Computed values

Compound & Symmetry & Case & Functional & Remark & Result \\
\hline
NbLiO2 & R3m & (01-111) surface, O termination above Nb, from the bulk band edges & hybrid DFT (HSE06) & - & CBM depth below vacuum 1.08 eV \\
ScInB2O6 & R-3 & indium vacancy & r2SCAN with HSE06 band edges & further charges may be stable & emission bandwidth at 300 K for electron capture by a center of charge -2 0.85 eV \\
SmKF4 & Pnma & (001) surface, K termination above F, from the bulk band edges & hybrid DFT (HSE06) & 4f levels left out & CBM depth below vacuum -1.45 eV \\
zircon-type HfSiO4 & - & complex formed by an oxygen vacancy and an oxygen vacancy & hybrid DFT (HSE06) & - & metastable (−1/−2) thermodynamic transition level above the valence band edge 6.07 eV; metastable (−1/−2) thermodynamic transition level below the conduction band edge 1.17 eV \\
spinel Sc2MgSe4 & Fd-3m & selenium vacancy & r2SCAN with HSE06 band edges & further charges may be stable & (+2/0) thermodynamic transition level above the valence band edge 1.84 eV; (+2/0) thermodynamic transition level below the conduction band edge 0.19 eV \\
half-Heusler PtDySb & - & (311) surface, a half layer of Dy termination above Pt, from the bulk band edges & DFT (r2SCAN) & 4f levels left out & ionization potential (IP) 3.57 eV \\
KLaFeC6N6 & P-31c & (10-10) surface, 2 N termination above KLaN2, from the bulk band edges & DFT (r2SCAN) & - & CBM depth below vacuum 1.85 eV \\
kesterite SnZnAg2S4 & - & zinc vacancy & r2SCAN with HSE06 band edges & further charges may be stable & no. of unpaired e⁻ (charge 0) 0.00; no. of unpaired e⁻ (charge -1) 1; no. of unpaired e⁻ (charge -2) 0.00 \\
B-Ta2O5 & C2/c & V on Ta's site, in the growth that favours it most & r2SCAN with HSE06 band edges & further charges may be stable & defect formation energy at the valence band maximum (q = 0) 1.36 eV; defect formation energy at the valence band maximum (q = -1) 4.06 eV; defect formation energy at the valence band maximum (q = -2) 7.45 eV; defect formation energy at the valence band maximum (q = -3) 11.63 eV \\
pyrite-type RhSe2 & - & (110) surface, a half layer of Se termination above RhSe and Se & DFT (r2SCAN) & - & work function Φ 5.17 eV \\
polar orthorhombic HfO2 & Pca21 & tantalum on the hafnium site & hybrid DFT (HSE06) & some electrons of Ta_Hf(-5) may be the host's own; Ta_Hf(-5) may not be converged; shallow levels aren't counted & lowest stable charge state -5 e \\
Ga2O3 & - & vacancy-assisted diffusion of substitutional titanium on gallium sites, β-phase, q = -2 & RPA+ on HSE06's orbitals & r2SCAN's value in the smaller cell, where this and the later corrections are taken, differs from the larger cell's by 0.23 eV; this method missed its lab check & E_mig for diffusion along [0 1 0] 2.59 eV \\
BaO2 & C2/c & nitrogen on the oxygen site & hybrid DFT (HSE06) & - & (+1/0) thermodynamic transition level above the valence band edge 1.29 eV; donor ionization energy (+1/0) 3.70 eV; acceptor ionization energy (0/−1) 2.95 eV; (0/−1) thermodynamic transition level below the conduction band edge 2.04 eV \\
Ga3InSb4 & P-43m & (210) surface, a half layer of InGa termination above Sb, from the bulk band edges & hybrid DFT (HSE06) & - & CBM depth below vacuum 4.16 eV \\
Ni2YCa & R3m & - & r2SCAN+rVV10 & - & magnetization 0.072 T; spin polarization P at the Fermi energy 15 % \\
Sc2CaO4 & Cmcm & lithium on the calcium site & r2SCAN with HSE06 band edges & - & ZPL energy for electron capture by the 0 charge state 3.59 eV; lattice relaxation energy for electron capture by the 0 charge state 1.20 eV; ⟨ħω⟩ (e⁻ capture, initial q = 0) 57 meV; Huang–Rhys factor (lower bound) for electron capture in the 0 charge state 21.2; classical barrier for nonradiative electron capture in the 0 charge state 1.20 eV; vertical emission energy for radiative electron capture by the 0 state 2.39 eV \\